* reaction MoO2(acac)2* → MoO2(CH3C(O)CC(CH3)O)(acac)* + H* on Mo(110) precovered with 1.1 acac per nm², 1.75 nm² cell, acac: acetylacetonate: harmonic transition-state theory on r²SCAN+rVV10//rev-vdW-DF2 (remark: the same calculation in rev-vdW-DF2 missed its lab check on clean surfaces' barriers; the barrier may be far too high, as the path may not begin at the reactant's lowest pose; the search may have missed a lower arrangement of the layer; may be too fast, as any rise to the separated fragments isn't counted) log10(sr) at 300 °C, with sr the reactive sticking coefficient without blocking by the layer 0.0
* reaction Ru(CH2CHCHCH2)(PhEt)* → Ru(CH2CHCHCH2)* + PhEt* on Ru(0001) precovered with 7.5 O per nm², 1.59 nm² cell, PhEt: ethylbenzene: harmonic transition-state theory on optB88-vdW//rev-vdW-DF2 (remark: the same calculation in rev-vdW-DF2 missed its lab check on clean surfaces' barriers; the saddle is mainly another motion than the bond's breaking; may be too fast, as any rise to the separated fragments isn't counted) log10(sr) at 300 °C, with sr the reactive sticking coefficient without blocking by the layer 0.0
* reaction RhCp(CO)2* → Rh(CO)2* + (Cp)* on Rh(211) precovered with 7.9 O per nm², 1.78 nm² surface supercell: harmonic transition-state theory on rev-vdW-DF2 (remark: this method missed its lab check on clean surfaces' barriers; the layer rearranges into a higher form than its reference, and a lower one may exist; may be too fast, as any rise to the separated fragments isn't counted) log10(sr) at 300 °C, with sr the reactive sticking coefficient without blocking by the layer 0.0